Simulation summary

Formula & Space group & Method & Result \\
\hline
La2Ni4Zn5 & Fmmm & DFT-r2SCAN & real relative permittivity (n² − k²) at 633 nm -3.1; optical dielectric constant (imaginary part, 633 nm) 15 \\
CuB2S4O16 & P-1 & DFT-r2SCAN & mean Bader effective charge Q$_B$ of Cu 1.40 e; mean Bader effective charge Q$_B$ of B 2.46 e; mean Bader effective charge Q$_B$ of S 4.08 e; mean Bader effective charge Q$_B$ of O -1.41 e \\